DFT results

We ran RPBE on r2SCAN geometries on V on W's site in WC (P-6m2) (rich limits set by the pure elements or spontaneous vacancies, ignoring other compounds) (remark: not checked against measurements) and found that its V impurity formation energy in the W-rich limit, referenced to bulk V is 0.10 eV and its V impurity formation energy in the C-rich limit, referenced to bulk V is -0.31 eV.
We ran transition-state theory on rev-vdW-DF2//r2SCAN+rVV10 on the reaction Sn-O-H* + ZnEt2 → Sn-O-ZnEt* + C2H6 (next cycle's ligand exchange; following O-H* + SnCl4 → O-SnCl3* + HCl and then O-SnCl3* + H2O → O-SnCl2(OH)* + HCl and then O-SnCl2(OH)* + H2O → O-SnCl(OH)2* + HCl and then O-SnCl(OH)2* + H2O → O-Sn(OH)3* + HCl; the grafted Sn is bonded to one O and one OH of the surface) on low-cristobalite SiO2(101) carrying 4.9 single (Q³) SiOH groups per 100 Å² (1.63 nm² supercell) (remark: r2SCAN+rVV10 missed its lab check on barriers; the starting surface has a lower form) and found that its lg(k/s⁻¹) for passage over the barrier from the adsorbed state at 300 °C is 8.3 and its lg(k/s⁻¹) for passage over the barrier from the adsorbed state at 400 °C is 9.0.
When the reaction SiF3-OTi(OH)3 + H2O assisted by H3PO4 (aqueous Si–O cleavage, Ti silicate cluster model) (associative attack at 1 molar etchant, with 3 more water molecules included explicitly) is calculated with ωB97M-V/C-PCM//B3LYP-D4 (remark: this method missed its lab check; includes the metal's uptake of water; the metal may hold too few waters; forms with a further bridge, which can be much lower, were left out), the Int3 adduct free energy vs. free reactants (25 °C) is 6.9 kJ mol⁻¹, the Gibbs free energy of TS4 (Si–O cleavage and H transfer) relative to the separated reactants at 25 °C is 39.7 kJ mol⁻¹ and the free energy of the product complex with respect to the isolated reactants at 25 °C is 22.3 kJ mol⁻¹.
We ran B2GP-PLYP-D3(BJ)//ωB97X-D3(BJ) on the gas-phase ion-pair formation e⁻ + YH(OiPr)2 → Y(OiPr)2⁺ + H⁻ + e⁻ (remark: not checked against measurements) and found that its thermochemical onset at 0 K is 7.62 eV.
When a Zn atom (bonded to 4 O; 3.14 Å from the defect) at an O vacancy (charge 0; the missing O was bonded to 2 In and 1 Ga; nearest metals Ga at 1.4 Å, In at 2.0 Å, In at 2.0 Å, Ga at 3.1 Å and Zn at 3.1 Å) in amorphous InGaZnO4 of low density (4.75 g/cm³) is calculated with LAK on r2SCAN geometries (remark: such values missed their lab check; a learned potential made the glass), the ⁶⁷Zn quadrupole coupling constant (C_Q) is 26.9 MHz.
We ran optB88-vdW//rev-vdW-DF2 on CH3CHI adsorbed on Rh(111) precovered with 9.9 F per nm² (1.01 nm² cell) (remark: the same calculation in rev-vdW-DF2 missed its lab check on clean surfaces; an adsorbed state may be short-lived) and found that its formation energy taking CH4(g), HI(g) and H2(g) as reference states is 0.10 eV.
We ran PW6B95-D3(BJ)//ωB97X-D3(BJ) on the gas-phase abstraction reaction (EtCp)Rh(CO)2 + OH → Rh(cyclo[C(CHCH3)CHCHCHCH])(CO)2 + H2O (remark: the same calculation in ωB97M-V missed its lab check on transition metals' reaction enthalpies) and found that its H(products) − H(reactants) at 298 K is -129.7 kJ mol⁻¹.
We ran r2SCAN-D4/SMD//B3LYP-D4 on hydrolysis of the Si–N bond in the silicon nitride cluster model SiF3-NHSiH3 by water in aqueous solution (no explicit water beyond the model, etchant concentration 1 mol·L⁻¹, associative mechanism) (remark: this method missed its lab check; ωB97M-V's Si-N barriers are far below those from measured etch rates) and found that its effective activation Gibbs energy at 25 °C (maximum rise above the lowest preceding minimum, reactants included) is 93.0 kJ mol⁻¹ and its log10 of the reaction rate per bond in 1/s from the Eyring equation for pure water at 25 °C is -3.5.